Calculated properties

crystal; space group; system; functional; remark; volume [Å³/atom]
Ba2CuAsBi; Cmc21, no. 36; -; PBEsol; -; 32.2
CsLiAgF6; P-31c, no. 163; -; r2SCAN; -; 17.6
BaZn2Si; R3m; -; MACE-MPA-0 (machine-learned potential); -; 24.5
Hf2ZrMoN2; Amm2, no. 38; -; AM05; -; 14.4
Cr6C5; C2/m; -; HISS+SOC; -; 8.9
CoPd2PtTe6; R-3; at 0.5 GPa; r2SCAN; -; 23.1
Pd6CuAl2; Fmmm, no. 69; -; HSE06; -; 14.2
Ti12CO3N2; Cmm2; at 5 GPa; r2SCAN+rVV10; -; 12.0
Mo2TaNbAs6; Cm; at 12 GPa; HSE06; -; 16.5
BaSrAg2Sb2; P-3m1, no. 164; -; PET-MAD-S 1.6 (machine-learned potential); -; 30.1
PtCu15; P-6m2, no. 187; -; EAM (force field); -; 11.9
Ti2NbCu6Al3; P4/mmm, no. 123; (001) plane strained biaxially by -0.5%; r2SCAN; doubtful; 13.6